According to r2SCAN meta-GGA, an O atom (bonded to 1 In and 3 Zn; 2.92 Å from the defect) at interstitial H (charge +1; as a hydroxyl; nearest metals Zn at 2.3 Å, Zn at 2.4 Å, Zn at 2.5 Å, In at 2.6 Å and Zn at 2.7 Å) in amorphous oxide of In and Zn in the atomic ratio 1:2 (remark: not checked against measurements; a learned potential made the glass; includes a lasting rearrangement of the glass; without the cell's charged background, about 0.2 eV higher per unit of positive charge; with the core hole its sign may differ) has an initial-state O 1s core-level binding energy shift relative to the O average in the defect-free film of 0.42 eV and a defect-induced initial-state shift in the O 1s binding energy of the same atom of 0.02 eV.
According to r2SCAN meta-GGA, an O atom (bonded to 3 In; to 3 In and 1 Ga without the defect; 2.27 Å from the defect) at an O vacancy (charge +2; the missing O was bonded to 4 In; nearest metals In at 2.1 Å, In at 2.2 Å, In at 2.4 Å, In at 2.7 Å and In at 3.2 Å) in amorphous oxide of In and Ga in the atomic ratio 2:1 (remark: not checked against measurements; a learned potential made the glass; without the cell's charged background, about 0.2 eV higher per unit of positive charge; with the core hole its sign may differ) has an initial-state O 1s core-level binding energy shift relative to the O average in the defect-free film of -0.56 eV and a defect-induced initial-state shift in the O 1s binding energy of the same atom of -0.28 eV.
According to r2SCAN meta-GGA, an O atom (bonded to 1 Ga and 3 Zn; 3.70 Å from the defect) at interstitial H (charge -1; as a hydroxyl; nearest metals Zn at 2.5 Å, Zn at 2.7 Å, Zn at 2.8 Å, Zn at 2.8 Å and Ga at 3.0 Å) in non-crystalline In–Ga–Zn oxide with [In]:[Ga]:[Zn] = 1:1:4 (remark: not checked against measurements; a learned potential made the glass; metals trap two of the electrons, and in HSE06 such forms are almost never as stable as charge +1; without the cell's charged background, about 0.2 eV higher per unit of positive charge; with the core hole its sign may differ) has an initial-state O 1s core-level binding energy shift relative to the O average in the defect-free film of -0.04 eV and a defect-induced initial-state shift in the O 1s binding energy of the same atom of 0.04 eV.
According to r2SCAN meta-GGA, an O atom (bonded to 1 Ga and 2 Zn; 3.44 Å from the defect) at an O vacancy (charge 0; the missing O was bonded to 4 Zn; nearest metals Zn at 1.3 Å, Zn at 1.7 Å, Zn at 1.8 Å, Zn at 2.9 Å and Zn at 3.5 Å) in amorphous oxide of Ga and Zn in the atomic ratio 1:5 (remark: not checked against measurements; a learned potential made the glass; with the core hole its sign may differ) has an initial-state O 1s core-level binding energy shift relative to the O average in the defect-free film of -0.25 eV and a defect-induced initial-state shift in the O 1s binding energy of the same atom of 0.03 eV.
At the r2SCAN meta-GGA level, an O atom (bonded to 2 In and 1 Ga; to 1 In, 1 Ga and 1 Zn without the defect; 2.42 Å from the defect) at an O vacancy (charge +2; the missing O was bonded to 3 In; nearest metals In at 2.2 Å, In at 2.4 Å, In at 2.7 Å, Ga at 2.8 Å and Zn at 3.3 Å) in non-crystalline In–Ga–Zn oxide with [In]:[Ga]:[Zn] = 2:3:1 (remark: not checked against measurements; a learned potential made the glass; without the cell's charged background, about 0.2 eV higher per unit of positive charge; with the core hole its sign may differ) shows an initial-state O 1s core-level binding energy shift relative to the O average in the defect-free film of -0.01 eV and a defect-induced initial-state shift in the O 1s binding energy of the same atom of 0.13 eV.
According to r2SCAN meta-GGA, an O atom (bonded to 3 Ga; 2.66 Å from the defect) (the higher in shift of 2 such) at an O vacancy holding one H (charge -1; as H on metal; the missing O was bonded to 3 Ga; nearest metals Ga at 1.5 Å, Ga at 1.8 Å, Ga at 2.2 Å, Ga at 3.3 Å and Ga at 3.4 Å) in a-Ga2O3 (remark: not checked against measurements; a learned potential made the glass; metals trap two of the electrons; without the cell's charged background, about 0.2 eV higher per unit of positive charge; with the core hole its sign may differ) has an initial-state O 1s core-level binding energy shift relative to the O average in the defect-free film of -0.01 eV and a defect-induced initial-state shift in the O 1s binding energy of the same atom of 0.07 eV.
At the r2SCAN meta-GGA level, an O atom (bonded to 4 In; 2.70 Å from the defect) at interstitial H (charge +1; as a hydroxyl; nearest metals In at 2.5 Å, In at 2.7 Å, In at 2.9 Å, In at 3.0 Å and In at 3.1 Å) in amorphous oxide of In and Ga in the atomic ratio 3:1 (remark: not checked against measurements; a learned potential made the glass; without the cell's charged background, about 0.2 eV higher per unit of positive charge; with the core hole its sign may differ) shows an initial-state O 1s core-level binding energy shift relative to the O average in the defect-free film of 0.47 eV and a defect-induced initial-state shift in the O 1s binding energy of the same atom of 0.31 eV.
According to r2SCAN meta-GGA, an O atom (bonded to 1 In and 2 Ga; 3.60 Å from the defect) at an O vacancy (charge +2; the missing O was bonded to 2 In and 1 Ga; nearest metals In at 1.6 Å, Ga at 2.6 Å, In at 2.6 Å, Ga at 3.1 Å and Ga at 3.6 Å) in amorphous oxide of In and Ga in the atomic ratio 1:2 (remark: not checked against measurements; a learned potential made the glass; includes a lasting rearrangement of the glass; without the cell's charged background, about 0.2 eV higher per unit of positive charge; with the core hole its sign may differ) has an initial-state O 1s core-level binding energy shift relative to the O average in the defect-free film of -0.75 eV and a defect-induced initial-state shift in the O 1s binding energy of the same atom of -0.08 eV.
At the r2SCAN meta-GGA level, an O atom (bonded to 3 In and 1 Zn; 2.89 Å from the defect) at an O vacancy holding two H (charge +2; as one H on metal and a hydroxyl; the missing O was bonded to 3 In; nearest metals In at 2.0 Å, In at 2.1 Å, In at 2.3 Å, Zn at 3.4 Å and In at 3.6 Å) in amorphous oxide of In and Zn in the atomic ratio 5:1 (remark: not checked against measurements; a learned potential made the glass; without the cell's charged background, about 0.2 eV higher per unit of positive charge; with the core hole its sign may differ) shows an initial-state O 1s core-level binding energy shift relative to the O average in the defect-free film of -0.15 eV and a defect-induced initial-state shift in the O 1s binding energy of the same atom of 0.12 eV.
According to r2SCAN meta-GGA, an O atom (bonded to 2 Ga and 1 Zn; 4.00 Å from the defect) at interstitial H (charge -1; as a hydroxyl; nearest metals Zn at 2.4 Å, Zn at 2.5 Å, Ga at 2.6 Å, Zn at 2.7 Å and Ga at 2.9 Å) in amorphous oxide of Ga and Zn in the atomic ratio 1:1 (remark: not checked against measurements; a learned potential made the glass; metals trap two of the electrons; without the cell's charged background, about 0.2 eV higher per unit of positive charge; with the core hole its sign may differ) has an initial-state O 1s core-level binding energy shift relative to the O average in the defect-free film of 0.05 eV and a defect-induced initial-state shift in the O 1s binding energy of the same atom of 0.13 eV.
According to r2SCAN meta-GGA, an O atom (bonded to 1 In and 3 Zn; 1.96 Å from the defect) at interstitial H (charge +1; as a hydroxyl; nearest metals Zn at 2.3 Å, Zn at 2.5 Å, Zn at 2.5 Å, Zn at 2.5 Å and In at 2.6 Å) in amorphous In-Zn oxide (In:Zn = 1:3) (remark: not checked against measurements; a learned potential made the glass; without the cell's charged background, about 0.2 eV higher per unit of positive charge; with the core hole its sign may differ) has an initial-state O 1s core-level binding energy shift relative to the O average in the defect-free film of 0.20 eV and a defect-induced initial-state shift in the O 1s binding energy of the same atom of 0.20 eV.
According to r2SCAN meta-GGA, an O atom (bonded to 2 Ga and 1 Zn; 2.77 Å from the defect) at an O vacancy (charge 0; the missing O was bonded to 2 Ga and 2 Zn; nearest metals Ga at 1.6 Å, Ga at 1.8 Å, Zn at 2.5 Å, Zn at 2.6 Å and Zn at 2.8 Å) in amorphous oxide of Ga and Zn in the atomic ratio 2:1 (remark: not checked against measurements; a learned potential made the glass; with the core hole its sign may differ) has an initial-state O 1s core-level binding energy shift relative to the O average in the defect-free film of -0.72 eV and a defect-induced initial-state shift in the O 1s binding energy of the same atom of -0.06 eV.
According to r2SCAN meta-GGA, an O atom (bonded to 1 In and 3 Zn; 3.61 Å from the defect) at an O vacancy holding two H (charge 0; as two H on metals; the missing O was bonded to 2 Ga and 1 Zn; nearest metals Ga at 1.7 Å, Zn at 2.6 Å, Ga at 2.6 Å, Ga at 3.1 Å and Ga at 3.1 Å) in non-crystalline In–Ga–Zn oxide with [In]:[Ga]:[Zn] = 1:2:1 (remark: not checked against measurements; a learned potential made the glass; includes a lasting rearrangement of the glass; with the core hole its sign may differ) has an initial-state O 1s core-level binding energy shift relative to the O average in the defect-free film of -0.45 eV and a defect-induced initial-state shift in the O 1s binding energy of the same atom of -0.08 eV.
At the r2SCAN meta-GGA level, an O atom (neighbours Ga at 1.83 Å (which has 4 O), Ga at 1.89 Å (4 O), In at 2.25 Å (6 O)) in non-crystalline In–Ga–Zn oxide with [In]:[Ga]:[Zn] = 1:3:6 (defect-free, quenched sample 5) (remark: not checked against measurements; a learned potential made the glass) shows an initial-state O 1s core-level binding energy shift relative to the O average in the defect-free film of 0.23 eV.
At the r2SCAN meta-GGA level, an O atom (bonded to 3 In and 1 Zn; 3.03 Å from the defect) at an O vacancy (charge 0; the missing O was bonded to 2 In and 2 Zn; nearest metals In at 1.7 Å, In at 2.0 Å, Zn at 2.1 Å, Zn at 2.5 Å and In at 3.6 Å) in amorphous oxide of In and Zn in the atomic ratio 1:1 (remark: not checked against measurements; a learned potential made the glass; with the core hole its sign may differ) shows an initial-state O 1s core-level binding energy shift relative to the O average in the defect-free film of 0.24 eV and a defect-induced initial-state shift in the O 1s binding energy of the same atom of -0.10 eV.
According to r2SCAN meta-GGA, an O atom (bonded to 2 In and 2 Zn; to 1 In and 3 Zn without the defect; 2.81 Å from the defect) at an O vacancy (charge 0; the missing O was bonded to 1 In and 2 Zn; nearest metals In at 1.3 Å, Zn at 1.7 Å, Zn at 2.7 Å, Zn at 2.8 Å and Zn at 3.2 Å) in amorphous In-Ga-Zn oxide (In:Ga:Zn = 5:1:6) (remark: not checked against measurements; a learned potential made the glass; includes a lasting rearrangement of the glass; with the core hole its sign may differ) has an initial-state O 1s core-level binding energy shift relative to the O average in the defect-free film of 0.16 eV and a defect-induced initial-state shift in the O 1s binding energy of the same atom of 0.23 eV.